First-principles data

Q: What does rev-vdW-DF2 give for substitutional defect Rh_Mo in an unsupported 2H-MoSe₂ sheet one monolayer thick (remark: not checked against measurements)?
A: The defect formation energy at q = 0 with bulk fcc Rh and bcc Mo reservoirs is 2.93 eV.

Task: estimate the optB88-vdW//rev-vdW-DF2 result for the bond-breaking step O₃* → O₂* + O* on oxygen-precovered rhodium (111), 6.0 O nm⁻² (surface cell area 1.01 nm²) (remark: not checked against measurements; an adsorbed state may be short-lived; it may split as it lands).
Answer: reaction energy with each species adsorbed separately -2.05 eV

Q: What does r²SCAN+rVV10//rev-vdW-DF2 give for the reaction SiBrI* → SiI* + Br* on Si-terminated tetragonal WSi2(112) (remark: not checked against measurements)?
A: The reaction energy with each species adsorbed separately is -0.38 eV.

Q: What does rev-vdW-DF2 give for SiMe2(NMe2)2 adsorbed on bare Ru(0001) (undissociated, 0.99 molecules/nm²)?
A: The minimum N-Ru distance between adsorbate N and surface Ru is 2.32 angstrom.

Task: estimate the LAK on r²SCAN geometries result for an O atom (bonded to 1 In, 1 Ga and 2 Zn; 3.80 Å from the defect) at interstitial H (charge +1; as a hydroxyl; nearest metals Zn at 2.3 Å, Zn at 2.6 Å, Zn at 2.7 Å, In at 2.8 Å and In at 2.8 Å) in a-InGaZnO (In:Ga:Zn = 4:2:3) (remark: such values missed their lab check; a learned potential made the glass).
Answer: C_Q(¹⁷O) -1.65 MHz

Q: What does rev-vdW-DF2 give for solid Mn(C14H23)2 (C14H23 has SMILES CC(C)c1cc(C(C)C)c(C(C)C)[cH-]1) (molecular crystal, space group P1̄, Z = 1 in the primitive cell) (remark: this method missed its lab check on differences between like compounds; this functional's sublimation energies depend on the pseudopotentials)?
A: The E_sub (no ZPE or thermal corrections) is 150.9 kJ/mol, the subl. enthalpy (298 K, ΔE_static − 2RT approximation) is 146.0 kJ/mol, the energy required to separate the crystal into isolated molecules frozen at their crystal geometry is 160.8 kJ/mol and the molecular relaxation energy (gas-phase minimum minus isolated molecule at its crystal geometry) is -9.9 kJ/mol.

Task: estimate the rev-vdW-DF2 result for the reaction CH3CH2CH3* → CH3CH2CH2* + H* on Al-terminated Al3Ta(110) (remark: this method missed its lab check).
Answer: reaction barrier measured from the adsorbed reactant 1.63 eV and transition-state energy relative to the gas-phase reactant 1.34 eV

Task: estimate the PBEsol on HSE06 geometries result for a vacancy–F defect pair (V_Ge–Fᵢ) in diamond-cubic Ge (at the measured lattice, charge -2, spin 1/2, about C1 symmetry, nucleus: Ge with 4 Ge at 2.45 to 2.49 Å, 7.57 Å from the atom with the most spin) (remark: probably depends on the cell's size; sensitive to the k-mesh; the isotropic part lacks core polarization).
Answer: isotropic hyperfine coupling A_iso of the ⁷³Ge nucleus -6.38 MHz and anisotropic ⁷³Ge hyperfine coupling constant b (A∥ = a + 2b) -1.66 MHz

Task: estimate the a mean-field microkinetic model on RPBE//rev-vdW-DF2 (worse than guessing on published processes) result for thermal ALD of Ir on Ir(111) using Ir(Me-amd)(CO)₂ and NH₃ (doses: 10 Pa for 2 s then 100 Pa for 10 s, with 5 s purges, Me-amd: N,N'-dimethylacetamidinate) (remark: this model missed its lab check; the model has no sink for the precursor's carbon, so any that stays limits growth; unlimited, CVD-like growth from an endless supply of gas, with solid C favoured; not yet steady).
Answer: net number of Ir atoms deposited per unit area per cycle at 200 °C 0.22 atoms/nm²

Task: estimate the r2SCAN result for an O atom (bonded to 4 Ga; 3.58 Å from the defect) at an O vacancy holding one H (charge -1; as H on metal; the missing O was bonded to 2 Ga and 1 Zn; nearest metals Ga at 1.2 Å, Ga at 1.8 Å, Zn at 2.5 Å, Ga at 3.3 Å and Ga at 3.3 Å) in amorphous Ga-Zn-O with Ga:Zn = 5:1 (remark: not checked against measurements; a learned potential made the glass; metals trap two of the electrons, and in HSE06 such forms are almost never as stable as charge +1; without the cell's charged background, about 0.2 eV higher per unit of positive charge; with the core hole its sign may differ).
Answer: O 1s BE shift (initial state only) vs. mean O BE of the defect-free film -0.07 eV and O 1s binding energy shift in the initial-state approximation, relative to the same atom without the defect -0.27 eV

Q: What does LC-ωPBE-D3(BJ)/SMD//B3LYP-D4 give for H₃PO₄-mediated Si–O bond scission in the SiO₂ model cluster Si(OSiH₃)₃-OH in water (microsolvated by 3 extra waters, 1 mol/L etchant, associative route) (remark: this method missed its lab check)?
A: The free energy of activation ΔG_act (25 °C, max. rise from reactants or any prior minimum) is 64.7 kJ/mol and the per-bond log10 TST rate (rate in s⁻¹) for 1 M etchant at T = 25 °C is 1.5.

Task: estimate the transition-state theory on rev-vdW-DF2//r²SCAN+rVV10 result for the reaction O-H* + HfCl4 → O-HfCl3* + HCl at a full inhibitor layer of butyltrihydroxysilane (bound by Si(nBu)(OH)3 + H* → SiC4H11O2* + H2O; 2.8 per nm²), less one molecule per cell, on amorphous SiO₂ with 4.1 OH/nm² (1.45 nm² slab cell, gas phase at 10 Pa) (remark: not checked against measurements; one patch of a glass that a learned potential made; the slab has a lower form; with estimated vibrations).
Answer: Arrhenius desorption energy E_des of the gaseous product, T = 250 °C 0.30 eV and base-10 logarithm of the product desorption rate constant in s⁻¹ at 250 °C 12.7

Q: What does LC-ωPBE-D3(BJ)/SMD//B3LYP-D4 give for the aqueous cleavage of the Si-F bond of Si(OSiH3)2(OH)-F (a cluster model of fluorinated SiO2) by water (in neat water with 3 additional explicit waters, associative route) (remark: this method missed its lab check)?
A: The G(product complex) − G(separated reactants) at 25 °C is 25.5 kJ/mol.

Task: estimate the r2SCAN result for an O atom (bonded to 2 In and 2 Zn; to 1 In and 2 Zn without the defect; 2.61 Å from the defect) at an O vacancy holding one H (charge +1; as H on metal; the missing O was bonded to 3 In and 1 Zn; nearest metals Zn at 1.6 Å, In at 2.1 Å, In at 2.6 Å, Zn at 3.0 Å and In at 3.0 Å) in a-InGaZnO (In:Ga:Zn = 5:1:3) (remark: not checked against measurements; a learned potential made the glass; without the cell's charged background, about 0.2 eV higher per unit of positive charge; with the core hole its sign may differ).
Answer: O 1s BE shift (initial state only) vs. mean O BE of the defect-free film -0.18 eV and O 1s binding energy shift in the initial-state approximation, relative to the same atom without the defect 0.17 eV

Q: What does r²SCAN+rVV10//rev-vdW-DF2 give for the reaction (Cp)* + O* → cyclo[CCHCHCHCH]* + OH* on Mo(111) (remark: the same calculation in rev-vdW-DF2 missed its lab check; the barrier may be far too high, as the path may not begin at the reactant's lowest pose)?
A: The activation barrier with respect to the separately adsorbed reactants is 1.40 eV.

Task: estimate the HSE06 at r²SCAN's lattice result for a C–Ga defect pair (CO–GaAl) in α-Al₂O₃ (charge -1, C1 symmetry, local vibrational mode: the only one) (remark: its lab check passed, but had no case like this).
Answer: harmonic vibrational frequency 974 cm-1